First-principles data

crystal  symmetry  case  functional  result
fluorite-type PtSn₂  Fm-3m, No. 225  Pd substituting for Sn (Pd_Sn), site fraction 1/16  MACE-MPA-0 (machine-learned potential)  energy of substitution -0.16 eV
monoclinic Mg₂Hg₂ZnS₅  Cm, No. 8  neutral S monovacancy (V_S) (next to 1 Hg, 1 Mg and 2 Zn), pure-element reservoirs, 30-atom supercell  SCAN+rVV10  formation enthalpy 2.39 eV
Mg4ZrZn5  P4/mmm  -  DFT-r2SCAN  enthalpy of formation -0.13 eV per atom
InAl4N5  I-4  (100) surface, 3.5 Å film  PET-OMat-S (machine-learned potential)  surface formation energy 3.00 J m⁻²